{"formula": "Pd2P", "sg": "Cmc21, No. 36", "xc": "MACE-MPA-0 (machine-learned potential)", "lowest optical phonon at the zone centre (negative if imaginary) [cm⁻¹]": 45.28}
{"formula": "Ge2H2Cl4", "sg": "P21/c, No. 14", "xc": "G0W0+BSE", "binding energy of the lowest direct exciton [eV]": 1.545, "energy of the lowest bright exciton [eV]": 5.475, "refractive index at 589 nm with excitons": 1.801}
{"formula": "Rb2In2PbSn", "sg": "P4mm, No. 99", "xc": "MACE-MPA-0 (machine-learned potential)", "bulk modulus [GPa]": 13}
{"formula": "CuSiP2", "sg": "I-42d, No. 122", "xc": "PET-MAD-S 1.6 (machine-learned potential)", "lowest optical phonon at the zone centre (negative if imaginary) [cm⁻¹]": 114.7}